{"formula": "VW3C2", "sg": "Pc", "xc": "DFT (r2SCAN)", "bulk modulus B_0 [GPa]": 331}
{"formula": "Sr2MgGeTe", "sg": "P63/mmc", "xc": "r2SCAN+rVV10", "bulk modulus B_0 [GPa]": 39}
{"formula": "LiNb3O8", "sg": "P2_1/c", "xc": "DFT (r2SCAN)", "bulk modulus B_0 [GPa]": 106}
{"formula": "MnGa", "sg": "R-3m", "xc": "DFT (r2SCAN)", "bulk modulus B_0 [GPa]": 82}
{"formula": "Ga2GeTe2", "sg": "P-3m1", "xc": "r2SCAN+rVV10", "bulk modulus B_0 [GPa]": 30}
{"formula": "AuPO3", "sg": "C2/c", "xc": "r2SCAN+rVV10", "bulk modulus B_0 [GPa]": 36}
{"formula": "CaSmAlTiO6", "sg": "Pc", "xc": "DFT (r2SCAN)", "bulk modulus B_0 [GPa]": 201}
{"formula": "Al8NbMo3N16H8", "sg": "P6_3/mmc", "xc": "DFT (PBEsol)", "bulk modulus B_0 [GPa]": 79}
{"formula": "Al2Ge5O13", "sg": "P-1", "xc": "r2SCAN+rVV10", "bulk modulus B_0 [GPa]": 245}
{"formula": "K3GaWN4", "sg": "Pnna", "xc": "DFT (PBEsol)", "bulk modulus B_0 [GPa]": 41}
{"formula": "HgCd2F6", "sg": "Immm", "xc": "r2SCAN+rVV10", "bulk modulus B_0 [GPa]": 115}
{"formula": "K3B9C19N4", "sg": "R3m", "xc": "DFT (r2SCAN)", "bulk modulus B_0 [GPa]": 104}